DFT (r2SCAN) predicts that a neutral O vacancy in BiMn2O6 (space group P-31m) has a change in total supercell magnetisation on introducing a vacancy of 0.87 μ_B.
the study of a defect (r²SCAN+rVV10, along one configuration coordinate) gives Co(Sc) in Ba3ScBi3 (space group Cmce) a full width at half-maximum (FWHM) of the defect-related PL band at 300 K of 0.25 eV and a Huang–Rhys parameter S of the defect center of 19.2.